Compound, Space group, Method, Bulk modulus [GPa]
InGa5P5Sb, No. 156, DFT (PBEsol), 71
MgZn5Se6, P3m1, MACE-MPA-0+D3(BJ) (machine-learned potential), 63
Mo2CSi, No. 25, hybrid DFT (HSE06), 260
CsCl-type CaPd, No. 221, PET-OMAD-S (machine-learned potential), 60
PbTl2Se2O8, No. 166, DFT (PBEsol), 36
MgLa2Ag, Fm-3m, hybrid DFT (HSE06), 40
NbPtSi2, P4/nmm, hybrid DFT (HSE06), 190
SrPdMg, No. 187, SevenNet-l3i5 (machine-learned potential), 37
InAlSe3, No. 161, DFT (r2SCAN), 73
MgGeAsP, No. 24, MACE-MPA-0 (machine-learned potential), 64
Ta3W2Co, No. 123, DFT (PBEsol), 254
CuAuSn8, C222, hybrid DFT (HSE06), 58
TaNbN2, No. 51, DFT (PBEsol), 353
Cd2Hg2SeTe3, R3m, DFT (PBEsol), 43
WMo2VC4, No. 25, DFT (PBEsol), 361
InGa4P2Sb3, R3m, DFT (PBEsol), 59
PbGe8Si3, No. 156, hybrid DFT (HSE06), 70
Zr2TaNbO8F2, No. 3, SevenNet-l3i5 (machine-learned potential), 137
SrCaPt2Ge2Si4, No. 38, MACE-MPA-0 (machine-learned potential), 93
InAl2P2As, No. 156, GFN1-xTB (tight binding), 66
NaScGeO4, No. 82, SevenNet-l3i5 (machine-learned potential), 39
NiAu2Sn2, No. 187, hybrid DFT (HSE06), 109
KPd2P2, No. 139, DFT (PBEsol), 34
Ba4Si3GeO12, P1, DFT (PBEsol), 59
Hg4BeSeTe4, R3m, PET-OMAD-S (machine-learned potential), 45
Ag2CdSiSe2Te2, No. 5, DFT (r2SCAN), 46
Li2BaSrAs2, No. 164, DFT (PBEsol), 41
NbCd2, No. 191, DFT (PBEsol), 119
Nb2TaV3, No. 166, SevenNet-0 (machine-learned potential), 193
Ba2GaO3Cl, P4/nmm, DFT (PBEsol), 69
As4S3O, P1, r2SCAN+D3(BJ), 22
V2PtGa, No. 123, MACE-MPA-0 (machine-learned potential), 168